Calculated properties

At the GGA-PBE level, monoclinic BiBa₂SbS₆ (C2/m) (+1.5% axial strain in the [100] direction) shows a longest Bi–neighbour distance in the first coordination sphere of 2.793 Å and a ⟨ε⊥⟩ of -0.521 %.

At the r²SCAN0 level, monoclinic GeZr₂O₆ (C2) shows a theoretical direct band gap of 7.163 eV.

At the MACE-MPA-0 (machine-learned potential) level, MgZn4O5 (R-3m) shows a lowest zone-center optical phonon frequency (negative if imaginary) of 75.29 cm-1.

At the GGA-PBE level, CuCrSe2 (R-3m) shows a theoretical E_gap of 0.00 eV.

According to MACE-MPA-0+D3(BJ) (machine-learned potential), I-gold monobromide (biaxial ε∥ = +1.5%, (001) plane) has an E_strain of 0.861 meV/atom and an average of the two in-plane principal stresses (tension taken as positive) of 0.317 GPa.

At the DFT-LDA level, tetragonal ZnAgMn₆N₂ (P4/mmm) (+1% axial strain in the [110] direction) shows a ⟨ε⊥⟩ of -0.305 %.

According to PET-OMAD-S+D3(BJ) (machine-learned potential), CuAu-I ordered InGaAs2 (P-4m2) has a lowest zone-center optical phonon frequency (negative if imaginary) of 47.27 cm-1.

According to GGA-PBEsol, a 2D sheet of SnSSe (remark: doubtful) has a VBM depth below vacuum of 6.29 eV.

At the GGA-PBE level, trigonal Mg₄As₂O₉ (P-3c1) (P-3c1-type order, 67% pairs of dissimilar atoms) shows an energy measured from that of the P-3c1 ordering with an unlike-pair fraction of 50% of 66.51 meV/atom.

At the GGA-PBEsol level, trigonal In₄Cu₃Ni₅ (P3m1) (+2% axial strain in the [0001] direction) shows a ⟨ε⊥⟩ of -0.508 %.

According to PW91, hexagonal ZrCsCl₃ (P6₃/mmc) has a density of states within about 0.2 eV of the Fermi energy of 0.452 states/eV per atom.

At the rev-vdW-DF2 level, monoclinic PtHfS₄ (P2/m) shows an average nearest-neighbor distance at the 3-coordinate S site of 2.487 Å.